First-principles data

| formula | symmetry | system | functional | remark | result |
|---|---|---|---|---|---|
| Ba2Mg2P3 | C2/m | absolute temperature 600 K | r2SCAN+rVV10 | - | heat-carrier mean free path (median) 26 nm; median group velocity of heat-carrying phonons 2.6 km s⁻¹; thermal-conductivity-weighted median phonon lifetime 9.8 ps |
| cadmium selenide | R3m | - | r2SCAN and r2SCAN+rVV10 | - | highest linear electro-optical (Pockels) coefficient 4.20 pm/V; maximum electro-optic figure of merit n³r 68.7 pm/V; maximum electro-optic figure of merit n³r/ε (ε along the field) 6.94 pm/V |
| Ti3Sn7O20 | Cmmm | electrons in the conduction band | r2SCAN + SOC | - | thermoelectric power (TEP) at room temperature with doping of 1e+18 per cubic centimetre -565 μV K⁻¹; thermoelectric power (TEP) at room temperature with doping of 1e+19 per cubic centimetre -368 μV K⁻¹; thermoelectric power (TEP) at room temperature with doping of 1e+20 per cubic centimetre -185 μV K⁻¹; thermoelectric power (TEP) at room temperature with doping of 1e+21 per cubic centimetre -65 μV K⁻¹ |
| orthorhombic yttrium cobaltite | - | electrons in the conduction band | HSE06 + SOC | - | thermoelectric power (TEP) at 900 K with doping of 1e+18 per cubic centimetre -802 μV K⁻¹; thermoelectric power (TEP) at 900 K with doping of 1e+19 per cubic centimetre -603 μV K⁻¹; thermoelectric power (TEP) at 900 K with doping of 1e+20 per cubic centimetre -406 μV K⁻¹; thermoelectric power (TEP) at 900 K with doping of 1e+21 per cubic centimetre -213 μV K⁻¹ |
| Sr4GaRuO8 | Cmmm | - | r2SCAN and HSE06 | - | εs 20 |
| CuAuF5 | P-1 | at 300 K | r2SCAN | - | a-axis κph within one 100 nm crystallite 2.0 W m⁻¹ K⁻¹; b-axis lattice thermal conductivity of a single 100 nm grain 1.7 W m⁻¹ K⁻¹; phonon thermal conductivity in the c direction inside one 100 nm grain 1.9 W m⁻¹ K⁻¹ |
| Ga2SiTe | I-42d | - | r2SCAN+rVV10 and r2SCAN | signs depend on the cell's orientation | e14 component of the piezoelectric stress tensor 0.29 C/m2; e36 component of the piezoelectric stress tensor 0.33 C/m2 |
| Ca2HfWO6 | P2_1/c | - | r2SCAN+U | - | F_vib(50 K) 60 meV per atom; F_vib(100 K) 59 meV per atom; F_vib(200 K) 49 meV per atom; F_vib(298 K) 31 meV per atom; F_vib(600 K) -60 meV per atom; F_vib(1000 K) -238 meV per atom |
| NbSeO5 | P1 | - | r2SCAN | signs depend on the cell's orientation | SHG coefficient d33 -6.18 pm/V; SHG coefficient d23 -5.53 pm/V; SHG coefficient d13 -5.27 pm/V; SHG coefficient d22 -5.08 pm/V; SHG coefficient d11 -2.61 pm/V; SHG coefficient d32 -2.27 pm/V |
| germanium monoxide | Pmn2_1 | - | r2SCAN+rVV10 | without LO-TO splitting | highest optical phonon frequency at Γ 617 1/cm |
| Gd3Y5O12 | P1 | - | r2SCAN | - | enthalpy of formation -3.8 eV atom⁻¹ |
| winstanleyite (titanium tellurite) | - | absolute temperature 300 K | r2SCAN | - | third-order anharmonic force in classically sampled thermal configurations as a percent of the harmonic force 14; percentage share of four-phonon interactions in the scattering of heat-conducting phonons 16; percentage of lattice thermal conductivity from wave-like tunnelling 57 |
| Zn3InAlO6 | R3m | - | r2SCAN | - | one-dimensional r.m.s. amplitude of vibration of zinc atoms at 298 K 0.080 Å; one-dimensional r.m.s. amplitude of vibration of indium atoms at 298 K 0.068 Å; one-dimensional r.m.s. amplitude of vibration of aluminum atoms at 298 K 0.065 Å; one-dimensional r.m.s. amplitude of vibration of oxygen atoms at 298 K 0.075 Å |
| C6H3Li2N3O7 | P21 | - | r2SCAN+rVV10 | - | average on-site harmonic force constant for lithium 65 N/m; average on-site harmonic force constant for carbon 815 N/m; average on-site harmonic force constant for oxygen 434 N/m; average on-site harmonic force constant for nitrogen 744 N/m; average on-site harmonic force constant for hydrogen 191 N/m |
| YAsS3 | Ama2 | absolute temperature 600 K | r2SCAN+rVV10 | - | frequency below which phonons contribute 50% of κL 35 1/cm; frequency below which phonons contribute 90% of κL 147 1/cm |
| Na3AuO2 | P4_2/mnm | p-type conduction | HSE06 + SOC | The holes are so heavy that they may hop rather than move in bands, which the calculation assumes | maximum S²σ/τ at room temperature 3.6 ×10¹⁰ W/(m K² s); maximum S²σ/τ at 600 K 3.9 ×10¹⁰ W/(m K² s); maximum S²σ/τ at 900 K 3.7 ×10¹⁰ W/(m K² s) |